MoP (space group P-6m2), dissolved Fe, rich limits set by the pure elements or spontaneous vacancies, ignoring other compounds by PBEsol on r2SCAN geometries (remark: the same calculation in r2SCAN missed its lab check) -> Q (V_Mo mechanism, equilibrium, Mo-rich, from the most stable site) 6.26 eV, equilibrium activation energy for diffusion by the Mo vacancy mechanism, relative to its most stable site (P-rich limit) 4.74 eV
orthorhombic MoN (space group Pnma), Au solute, rich limits set by the pure elements or spontaneous vacancies, ignoring other compounds by RPBE on r2SCAN geometries (remark: the same calculation in r2SCAN missed its lab check; the perfect host can distort, which makes this less sure; this route is in doubt) -> Q (V_Mo mechanism, equilibrium, Mo-rich, from the most stable site) 2.60 eV, equilibrium activation energy for diffusion by the Mo vacancy mechanism, relative to its most stable site (N-rich limit) 2.16 eV
cubic Mo$_{3}$Si (space group Pm$\bar{3}$n), Al solute, rich limits set by the pure elements or spontaneous vacancies, ignoring other compounds by optB86b-vdW on r2SCAN geometries (remark: the same calculation in r2SCAN missed its lab check; this route is in doubt) -> Q (V_Mo mechanism, equilibrium, Mo-rich, from the most stable site) 6.05 eV, equilibrium activation energy for diffusion by the Mo vacancy mechanism, relative to its most stable site (Si-rich limit) 4.02 eV
Mo3Al (space group Pm-3n), dissolved Ga, rich limits set by the pure elements or spontaneous vacancies, ignoring other compounds by r²SCAN (remark: this method missed its lab check; this route is in doubt) -> Q (V_Mo mechanism, equilibrium, Mo-rich, from the most stable site) 7.64 eV, equilibrium activation energy for diffusion by the Mo vacancy mechanism, relative to its most stable site (Al-rich limit) 5.94 eV
MoC (space group P-6m2), dissolved Pd, rich limits set by the pure elements or spontaneous vacancies, ignoring other compounds by PBEsol on r2SCAN geometries (remark: the same calculation in r2SCAN missed its lab check) -> Q (V_Mo mechanism, equilibrium, Mo-rich, from the most stable site) 8.95 eV, equilibrium activation energy for diffusion by the Mo vacancy mechanism, relative to its most stable site (C-rich limit) 8.50 eV